{"compound": "IrAl", "space_group": "Pm-3m, #221", "system": "randomly located oxygen interstitial defects (O_i), concentration of 6.1 per 100 host sites", "method": "LDA on PBEsol geometries", "remark": "a cell changed shape, which a film might not allow; not fully relaxed", "electronic density of states at the Fermi energy, N(E_F) [states/(eV atom)]": 0.24}